AlP (F-43m) ((111)[-1-12] shear loading, all other σij = 0) was studied in r2SCAN (remark: past the first instability in r2SCAN), where its shortest interatomic distance d(Al–P) at the highest stress for pairs that were neighbours before straining equals 2.29 Å and its longest Al-P distance at maximum stress among pairs that are neighbours in the undeformed lattice equals 2.52 Å.